Computed values

crystal, space group, system, theory, remark, energy measured from that of the C222 ordering with an unlike-pair fraction of 67% [meV/atom]
SnSi2O6, #21, P2 order with 67% unlike pairs, GGA-PBEsol, doubtful: a label or description may not fit the structure that was computed, 16.47